First-principles data

Formula  Symmetry  System  Functional  Energy difference ΔE with respect to the unstrained lattice [meV atom⁻¹]  Shear component of the stress tensor [GPa]
In$_{2}$NP  P3m1, #156  +1.5% [1$\bar{1}$00]/[0001] shear strain  PBE  0.405  0.416